Computed values

hafnia (HfO2) (Pca21, no. 29), hydrogen-titanium pair (H_i–Ti_Hf), charge -2, spin 1/2, about C1 symmetry, nucleus: Hf with 7 O at 2.02 to 2.30 Å, 3.72 Å from the atom with the most spin
functional: DD-PBE0 on HSE06 geometries
remark: the electron may be partly the host's own
site spin magnetisation (Voronoi-cell integration): 0.002 electrons